DFT results

crystal	space group	case	method	(+1/0) thermodynamic transition level above the valence band edge [eV]	(+1/0) thermodynamic transition level below the conduction band edge [eV]
Y2ScN3	P-3m1	interstitial H	hybrid DFT (HSE06)	0.99	0.00